Computed values

Ta2WMn (Pmma), (100) surface, 8.9 Å film by DFT-r2SCAN -> mean distance to the closest neighbouring atom 2.641 Å, distance between the top and bottom atomic planes of the slab 6.726 Å, shortest interatomic distance 2.543 Å
hafnium zirconium indium nitride HfZr$_3$In$_4$N$_8$ (I4mm, #107) by BEEF-vdW (remark: doubtful: it includes the strain energy of another functional's geometry) -> mixing energy relative to HfInN$_2$ and ZrInN$_2$ in the P4/nmm structure -1.106 meV per atom
titanium rhodium carbide Ti$_2$RhC (R$\bar{3}$m, #166), (11$\bar{2}$0)-oriented surface, 5.9 Å film by DFT-r2SCAN -> mean distance to the closest neighbouring atom 2.175 Å, distance between the top and bottom atomic planes of the slab 4.500 Å, shortest interatomic distance 2.041 Å
Ru-Ni-Al compound Ru$_3$Ni$_2$Al$_5$ (P2/m, #10) by DFT (LDA) (remark: doubtful: it includes the strain energy of another functional's geometry) -> formation energy per atom -0.7 eV/atom